1. monoclinic ZrO2(010) sandwiched between TiN(001) electrodes with an excess of 5.5 O atoms/nm², Zr atom (bonded to 6 O at 2.02 to 2.27 Å and 1 Cl at 2.57 Å; bonded to the added Cl; 3.5 Å into the monoclinic ZrO2(010) from the electrode's outer plane) at interstitial Cl (2.3 Å into the monoclinic ZrO2(010) from the electrode's outer plane) in a stack: r²SCAN ΔSCF (remark: atoms' shifts narrowly missed their lab check; one small model of the interface; a final state screened by an electron from the metal, up to 1 eV under the poorly screened one; the oxide's binding energies are probably too high) Zr 3d chemical shift with respect to ZrF4 vapour (solid's binding energy from the Fermi level, vapour's from the vacuum level) -9.44 eV